Task: estimate the DFT-PBEsol result for Lu2AsBi (#166) (+2.4% (0001) biaxial strain).
Answer: wavenumber of the lowest-lying optical phonon at the Brillouin zone centre (negative if imaginary) 84.51 1/cm

Q: What does PET-MAD-S 1.6 (machine-learned potential) give for chalcopyrite zinc silicon nitride (under biaxial strain of +3% in the (110) plane, other dimensions fixed)?
A: The wavenumber of the lowest-lying optical phonon at the Brillouin zone centre (negative if imaginary) is 172.5 1/cm.